## polar orthorhombic (Pca21) HfO2 with Ga on 9.38% of the cation sites and V on 9.38% of the cation sites, mechanically free, single Hf26Ga3V3O64 SQS, monodomain, long axis as 1, polarization as 3, sign of P taken from the fluorite reference
DFT-PBEsol results
remark: not checked against measurements
piezoelectric coefficient e31: -3.07 C/m²
piezoelectric coefficient e32: -1.92 C/m²
piezoelectric coefficient e15: -0.62 C/m²
piezoelectric coefficient e24: 0.64 C/m²

## polar orthorhombic (Pca21) Hf0.5Zr0.5O2 with Al on 9.38% of the cation sites and V on 9.38% of the cation sites, stress-free, one quasi-random Hf13Zr13Al3V3O64 cell, single domain, axis 1 the long one and 3 along the polarization as counted from fluorite
DFT-PBEsol results
remark: not checked against measurements
piezoelectric coefficient e31: -1.85 C/m²
piezoelectric coefficient e32: -1.20 C/m²
piezoelectric coefficient e15: -0.43 C/m²
piezoelectric coefficient e24: 0.60 C/m²